When a two-dimensional crystal of Mo1 Te2 (180°-twisted bilayer with Te in the hollow position) is calculated with rev-vdW-DF2, the valence band maximum below the vacuum level is 5.1 eV. We ran GFN1-xTB (tight binding) on Al2PAs (R3m) and found that its c44 is 29.46 GPa, its Hill-averaged Poisson ratio is 0.290, its empirically estimated Vickers hardness is 5.071 GPa, its polycrystalline longitudinal elastic wave velocity vl is 6.057 km s⁻¹, its vt (polycrystal) is 3.294 km s⁻¹ and its θD from elastic constants is 393.8 K. When Ga1 Nb6 Sb1 (P-4m2) (superlattice, 2/2 stacking) is calculated with GGA-PBEsol, the calculated band gap Eg is 0.0 eV. When C2 Nb1 Ta1 (P321) is calculated with PET-MAD-S 1.6 (machine-learned potential), the c44 is 154.2 GPa and the maximum phonon frequency at Γ (simulation cell) is 779.9 1/cm.